Computed values

When ordered HgS0.4Se0.2Te0.4 (#119) is calculated with PBEsol, the stiffness matrix element C44 is 18.87 GPa, the longitudinal wave velocity of the polycrystalline aggregate is 2.945 km/s, the polycrystalline shear wave velocity is 1.322 km/s and the Debye temperature (elastic) is 143.6 K.
We ran PBEsol on ZrRh3B (#221) (remark: without LO-TO splitting) and found that its ω_max(Γ) is 581 cm-1.
We ran PBEsol on L21 MnCo2Al ((001) in-plane biaxial strain of +1.6%, no out-of-plane cell relaxation) and found that its density of states N(E) averaged over approximately EF ± 0.2 eV is 0.571 states/eV per atom, its avg. Fermi velocity vF is 1.591 10⁵ m/s, its spin polarization P close to the Fermi level is 76.99 %, its largest single-site spin moment (m_max) is 2.642 Bohr magnetons, its strain energy per atom is 8.059 meV/atom and its mean in-plane normal stress in the tension-positive convention is 6.917 GPa.
When ordered W0.5Mo0.5SiC2 (#156) is calculated with SCAN, the computed electronic band gap is 0.00 eV.